Computed values

Q: What does r2SCAN give for monoclinic As2 O8 Sr1 Zr1 [C2/m, No. 12]?
A: The K0 is 56 GPa.

Task: estimate the r2SCAN result for tetragonal Ag2 Au1 Ge1 S4 [I-42m, No. 121] (remark: metallic, and in good metals electrons carry most of the heat).
Answer: Pugh's ratio B/G 3.94, longitudinal sound velocity 3.95 km s⁻¹, transverse sound velocity 1.72 km s⁻¹, average sound velocity 1.94 km s⁻¹, Debye temperature 206 K and minimum phonon thermal conductivity 0.52 W m-1 K-1

Q: What does r²SCAN+rVV10 give for tetragonal Pb4 S5 Sn1 [I4/mmm, No. 139]?
A: The CBM effective mass is 0.17 mₑ.

Task: estimate the r2SCAN result for tetragonal Al3 Ge1 Pt4 Y2 [P-4m2, No. 115].
Answer: spectral width of the hyperbolic regime 0.00 eV and mean imaginary part of the interband dielectric function from 800 to 2500 nm 46

Task: estimate the r²SCAN shifted to the HSE06 gap result for trigonal Ge1 O6 Pt1 Sr1 [P-31c, No. 163].
Answer: ordinary index no at 589 nm (E ⊥ c) 1.48 and refractive index along the c axis at 589 nm 1.53

Q: What does r2SCAN give for monoclinic Au4 Sr3 Zn2 [C2/m, No. 12]?
A: The stiffness matrix element C11 is 71.9 GPa, the stiffness matrix element C12 is 50.1 GPa, the stiffness matrix element C13 is 36.1 GPa, the stiffness matrix element C22 is 99.8 GPa, the stiffness matrix element C23 is 46.4 GPa and the stiffness matrix element C33 is 83.6 GPa.

Q: What does r2SCAN give for tetragonal Pd3 Pt5 [P4/mmm, No. 123]?
A: The volume-normalized absorption cross section of a small nanosphere in water (400–700 nm) is 12 μm²/μm³ and the volume-normalized absorption cross section of a small nanosphere in water (700–1350 nm) is 2.1 μm²/μm³.

Q: What does GW (G₀W₀@r²SCAN) give for trigonal Ba1 Mg2 Sb2 [P-3m1, No. 164]?
A: The calculated smallest direct band-gap energy Eg,dir is 2.51 eV, the renormalisation factor Z at the valence-band maximum is 0.77, the Z_CBM is 0.78, the calculated band gap in the presence of spin-orbit coupling is 1.52 eV and the calculated Eg^dir (with SOC) is 2.32 eV.

Q: What does r2SCAN give for tetragonal Ga1 La2 Ni3 Si4 [P-4m2, No. 115]?
A: The avg. Bader charge (La) is 1.48 e, the avg. Bader charge (Ni) is -0.65 e, the avg. Bader charge (Ga) is 0.00 e and the avg. Bader charge (Si) is -0.25 e.

Q: What does r²SCAN+U give for MgUF5 [C2/c]?
A: The CBM effective mass is 0.55 mₑ.

Task: estimate the r²SCAN+rVV10 result for Ba2HfTiSe6 [R-3m].
Answer: mean atomic volume 27 Å^3/atom

Q: What does r²SCAN+rVV10 give for orthorhombic Ga4 Sn1 Te7 [Pmn2_1, No. 31]?
A: The number of electrons in occupied 4s states per Ga atom is 1.2, the centre of gravity of the occupied Ga 4s states with respect to the top of the valence band is -7.09 eV, the number of electrons in occupied 4p states per Ga atom is 1.9, the number of electrons in occupied 5s states per Sn atom is 1.9, the centre of gravity of the occupied Sn 5s states with respect to the top of the valence band is -6.08 eV and the number of electrons in occupied 5p states per Sn atom is 1.9.

Q: What does r²SCAN+rVV10 give for monoclinic C12H8MnN2O4 [C2/c, No. 15]?
A: The shear modulus is 7.8 GPa, the Young's modulus E is 21.1 GPa, the Poisson coefficient is 0.36, the crystallographic density Dx is 1.91 g/cm3, the K is 16.6 GPa and the universal anisotropy index (5G_V/GR + KV/KR − 6) is 32.

Task: estimate the r2SCAN result for orthorhombic Au5 Pd6 Sc1 [Immm, No. 71].
Answer: ρ × λ (worst axis) 22.6 ×10⁻¹⁶ Ω m²

Q: What does r2SCAN give for tetragonal Au1 Ga2 La1 Rh1 [P4/nmm, No. 129]?
A: The density of states at the Fermi level is 0.76 per eV per atom.

Q: What does r2SCAN give for NaEuPd4 [F-43m]?
A: The Fermi-level DOS projected onto Eu 5d orbitals (per eV per Eu atom) is 0.13, the Fermi-level DOS projected onto Eu 4f orbitals (per eV per Eu atom) is 4.54 and the Fermi-level DOS projected onto Pd 4d orbitals (per eV per Pd atom) is 0.39.

Task: estimate the r2SCAN result for monoclinic ordered Ba1.5Ca0.5Ag [C2/m, No. 12].
Answer: magnetic moment per atom 0.1 μ_B/atom

Task: estimate the r2SCAN result for Ba3LaCd4 [P4/mmm].
Answer: magnetic polarization J 0.011 T and spin polarization at EF -2 %

Q: What does r²SCAN+rVV10 give for orthorhombic Ba3 Pd4 Sb4 [Pmmm, No. 47]?
A: The K0 is 67 GPa.

Task: estimate the r2SCAN result for cubic Rh4 Sb4 Sr3 [I-43m, No. 217].
Answer: avg. Bader charge (Sr) 1.39 e, avg. Bader charge (Rh) -0.73 e and avg. Bader charge (Sb) -0.31 e

Task: estimate the r²SCAN+U result for triclinic O24 Ti1 V15 [P1, No. 1].
Answer: VBM offset between the two spin channels 0.55 eV and spin splitting between the conduction band edges 0.28 eV

Task: estimate the r2SCAN result for Ir-193 Moessbauer spectrometry of orthorhombic Ir1 Nb1 V2 [Ama2, No. 40].
Answer: Ir isomer shift δ (vs. Ir metal) 2.10 mm/s

Task: estimate the r2SCAN result for hexagonal Al7 C3 N3 [P6_3mc, No. 186].
Answer: number of electrons in occupied 3p states per Al atom 1.1, occupied Al 3p band centre relative to EF -5.76 eV, number of electrons in occupied 2p states per C atom 3.9, occupied C 2p band centre relative to EF -3.64 eV, number of electrons in occupied 2p states per N atom 4.5 and occupied N 2p band centre relative to EF -5.19 eV

Q: What does r2SCAN give for rhombohedral O7 P1 Sc3 [R3m, No. 160]?
A: The energy separation between the two highest valence bands is 0.00 eV.